Calculated properties

compound & system & method & remark & result \\
\hline
bare Mo(110) surface & reaction MoO2Cl2 → MoOCl2* + O* at a full inhibitor layer of 1-octanethiol (bound by OctSH → C8H17S* + ½ H2; 5.9 per nm²), less one molecule per cell,, simulation cell cross-section 1.54 nm² & r²SCAN+rVV10 & the inhibitors move aside, over an unknown barrier; the reference layer relaxed to a lower form & Bader charge of the reacting O atom at the transition state -1.13 e \\
bare TiN(100) & Mo(CO)6 adsorbed on a full inhibitor layer of 2,2,6,6-tetramethyl-3,5-heptanedione (enol) (bound by Hthd → C11H19O2* + ½ H2; 1.7 per nm²), less one molecule per cell,, 1.78 nm² cell & transition-state theory on rev-vdW-DF2//r²SCAN+rVV10 & not checked against measurements; its electronic state is in doubt; with estimated vibrations & activation energy of non-dissociative desorption at 250 °C (Arrhenius) 1.07 eV; log10 of the rate coefficient for molecular desorption in s⁻¹ at 150 °C 6.1; log10 of the rate coefficient for molecular desorption in s⁻¹ at 250 °C 8.6; log10 of the rate coefficient for molecular desorption in s⁻¹ at 350 °C 10.2 \\
monoclinic HfO$_{2}$(-111) hydroxylated to 2.3 OH/nm² at terminal sites and 2.3 OH/nm² at bridging sites & reaction MoOCl4 → MoOCl3* + Cl*, simulation cell cross-section 1.31 nm² & r²SCAN+rVV10 & other bonds change too & d(Mo–O) of the new bond in the product 1.79 angstrom; d(Cl–Hf) of the new bond in the product 2.43 angstrom \\
amorphous Al2O3 with 7.2 OH per nm² & reaction O-[C8H11O2Si]* + MoCl5 → O-MoCl4* + [C8H11O2Si]Cl at a full inhibitor layer of trimethoxy(phenyl)silane (bound by SiPh(OMe)3 + H* → SiC8H11O2* + CH4O; 1.8 per nm²), less one molecule per cell,, 1.11 nm² cell & HSE06-D3(BJ)//r²SCAN+rVV10 & not checked against measurements; one patch of a glass that a learned potential made; the slab has a lower form & E(adsorbed products) − E(separated reactants) -2.34 eV; overall energy change of reaction from isolated reactants to isolated products -0.44 eV \\
bare Cu(111) surface & reaction Ru(tmm)(CO)3 → Ru(tmm)(CO)2* + CO* (Ru(tmm)(CO)3 = tricarbonyl(trimethylenemethane)ruthenium) at a full inhibitor layer of trichloro(propyl)silane (bound by Si(nPr)Cl3 → SiC3H7Cl2* + Cl*; 2.0 per nm²), less one molecule per cell,, simulation cell cross-section 1.48 nm² & r²SCAN+rVV10 & not checked against measurements; a higher saddle may lie on the way; the inhibitors move aside, over an unknown barrier & change in transition-state energy on inhibition, inhibited minus uninhibited, most favourable site on each surface -0.18 eV \\
methylated a-SiO$_{2}$ slab modeling SiOCH, bearing 2.8 Si-CH$_{3}$ groups and 1.4 OH groups per nm² & reaction O-H* + Ru(acac)2(CO)2 → O-Ru(acac)(CO)2* + Hacac (Ru(acac)2(CO)2 = bis(acetylacetonato)dicarbonylruthenium) at a full inhibitor layer of acetic acid (bound by AcOH + OH* → C2H3O2* + H2O; 0.7 per nm²), 10 Pa gas pressure, 1.45 nm² cell & transition-state theory on HSE06-D3(BJ)//r²SCAN+rVV10 & not checked against measurements; crowded by its periodic images; from a constrained structure, not a true saddle; one patch of a glass that a learned potential made; the slab may have a lower form; the top may be a constrained point on the way into the layer; with estimated vibrations & log₁₀ of the net reaction rate per surface site (s⁻¹) at 150 °C, side reactions ignored -15.5; log₁₀ of the net reaction rate per surface site (s⁻¹) at 250 °C, side reactions ignored -13.1; log₁₀ of the net reaction rate per surface site (s⁻¹) at 350 °C, side reactions ignored -11.5 \\
bare Ru(0001) surface & reaction Ru(EtCp)2 → C14H17Ru* + H* (by C-H scission; Ru(EtCp)2 = bis(ethylcyclopentadienyl)ruthenium) at a full inhibitor layer of pinacolborane (bound by HBpin → BC6H12O2* + ½ H2; 2.5 per nm²), less one molecule per cell,, simulation cell cross-section 1.57 nm² & r²SCAN+rVV10 & an unconfirmed saddle & Bader charge of the reacting Ru atom at the transition state 0.09 e; Bader charge of the reacting C atom at the transition state -0.23 e; Bader charge of the reacting H atom at the transition state 0.02 e \\
bare W(110) surface & reaction Al(iBu)3 → C12H26Al* + H* (by C-H scission; Al(iBu)3 = triisobutylaluminium) at a full inhibitor layer of butanethiol (bound by BuSH → C4H9S* + ½ H2; 6.1 per nm²), less one molecule per cell,, 10 Pa gas pressure, 1.48 nm² cell & transition-state theory on optB88-vdW//r²SCAN+rVV10 & not checked against measurements; an unconfirmed saddle; assumes that the H is carried off; the reference layer relaxed to a lower form; with estimated vibrations & log₁₀ of the net reaction rate per surface site (s⁻¹) at 150 °C, side reactions ignored -5.3; log₁₀ of the net reaction rate per surface site (s⁻¹) at 250 °C, side reactions ignored -5.0; log₁₀ of the net reaction rate per surface site (s⁻¹) at 350 °C, side reactions ignored -4.8 \\
amorphous MoO3 with 4.1 OH per nm² (a model of molybdenum's native oxide), carrying the product of Ru(chd)(CO)3 → Ru(chd)(CO)2* + CO & reaction Ru(chd)(CO)2* + H2 → RuH(chd)(CO)2* + H* (with that H on an atom that held the fragment), 1.46 nm² cell, gas at 10 Pa & transition-state theory on optB88-vdW//r²SCAN+rVV10 & not checked against measurements; a spin crossing wasn't calculated; one patch of a glass that a learned potential made; the precursor's own reaction is doubtful & Arrhenius activation energy for reaction from the adsorbed state (250 °C) 0.87 eV; log10(k/s⁻¹) from the adsorbed state at 250 °C 3.4; log10 k$_{r}$ (reverse reaction, k$_{r}$ in s⁻¹) at 250 °C 2.0; log10 of forward reaction events per site per second at 250 °C, disregarding the reverse reaction -5.2 \\
amorphous WO3 with 4.1 OH per nm² (a model of tungsten's native oxide) & MoCl5 adsorbed on a full inhibitor layer of trimethoxy(propyl)silane (bound by Si(nPr)(OMe)3 + H* → SiC5H13O2* + CH4O; 2.0 per nm²), less one molecule per cell,, 1.46 nm² cell & rev-vdW-DF2//r²SCAN+rVV10 & not checked against measurements; one patch of a glass that a learned potential made & adsorption energy of the intact molecule, negative when bound -0.85 eV \\
(110)-oriented silicon terminated with one hydrogen per topmost surface atom & reaction Si-H* + MoOCl4 → Si-MoOCl3* + HCl, 10 Pa gas pressure, 1.25 nm² cell & transition-state theory on rev-vdW-DF2//r²SCAN+rVV10 & this method missed its lab check on sticking probabilities; a lower path may exist; a spin crossing wasn't calculated; an electron probably moves on adsorption; its electronic state is in doubt & Arrhenius activation energy for reaction from the adsorbed state (250 °C) 1.49 eV; log10(k/s⁻¹) from the adsorbed state at 250 °C 0.4 \\
amorphous Si3N4 with 4.3 NH2 and 4.3 NH per nm² & H2O adsorbed on a full inhibitor layer of 1,2,4-triazole (bound by triazole + NH2* → C2H2N3* + NH3; 3.4 per nm²), 1.16 nm² cell & r²SCAN+rVV10 & one patch of a glass that a learned potential made; the slab has a lower form & shift in the slab cell's dipole moment caused by adsorption (positive end towards vacuum counted as positive) 0.35 e Å; zero-point correction to the adsorption energy, ΔE$_{ZPE}$ 0.11 eV; entropy change on adsorption (harmonic approximation, 250 °C, 1 bar) -154 J/(mol K) \\
bare Rh(111) surface & reaction Hf(NMe2)4 → Hf(NMe2)3* + NMe2* (Hf(NMe2)4 = tetrakis(dimethylamido)hafnium) at a full inhibitor layer of (dimethylamino)trimethylsilane (bound by SiMe3(NMe2) → SiC5H14N* + ½ H2; 2.0 per nm²), 10 Pa gas pressure, 0.99 nm² cell & transition-state theory on r²SCAN+rVV10 & not checked against measurements; a surface atom is drawn up, over an unknown barrier; from a constrained structure, not a true saddle; r2SCAN+rVV10's magnetism here may be an artefact; with estimated vibrations & log10 of the prefactor of the reaction from the adsorbed state in s⁻¹ at 250 °C 8.5; log10(k/s⁻¹) from the adsorbed state at 250 °C -27.8 \\
bare (010) surface plane of NiSi (Pnma indexing, shortest cell edge along b) & Mo(CO)6 adsorbed, simulation cell cross-section 1.13 nm² & RPBE//r²SCAN+rVV10 & not checked against measurements; the slab has a lower form & adsorption energy of the intact molecule, negative when bound 0.78 eV \\
Si0.5Ge0.5(100)-(2×1), with one H on each dimer atom & reaction Ge-H* + SiCl4 → Ge-SiCl3* + HCl, 1.22 nm² cell, gas at 10 Pa & transition-state theory on optB88-vdW//r²SCAN+rVV10 & r2SCAN+rVV10 missed its lab check on sticking probabilities; one random arrangement of the alloy; other bonds change too; with estimated vibrations & log₁₀ of the net reaction rate per surface site (s⁻¹) at 150 °C, side reactions ignored -14.7; log₁₀ of the net reaction rate per surface site (s⁻¹) at 250 °C, side reactions ignored -11.8; log₁₀ of the net reaction rate per surface site (s⁻¹) at 350 °C, side reactions ignored -9.8; log₁₀ of the net reaction rate per surface site (s⁻¹) at 450 °C, side reactions ignored -8.4 \\
hydroxylated (0001) surface of wurtzite ZnO with 5.6 bridging OH groups per nm² & reaction HfCl4 → HfCl3* + Cl* at a full inhibitor layer of (dimethylamino)trimethylsilane (bound by SiMe3(NMe2) + H* → SiC3H9* + C2H7N; 2.8 per nm²), 10 Pa gas pressure, 1.44 nm² cell & transition-state theory on rev-vdW-DF2//r²SCAN+rVV10 & not checked against measurements; a product has no bond to the surface, and might desorb; a surface atom is drawn up, over an unknown barrier; the polar slab has an unscreened field; the product can fall back, so it assumes a further step that takes 1 s; with estimated vibrations & log₁₀ of the net reaction rate per surface site (s⁻¹) at 150 °C, side reactions ignored -14.0; log₁₀ of the net reaction rate per surface site (s⁻¹) at 250 °C, side reactions ignored -11.6; log₁₀ of the net reaction rate per surface site (s⁻¹) at 350 °C, side reactions ignored -10.3 \\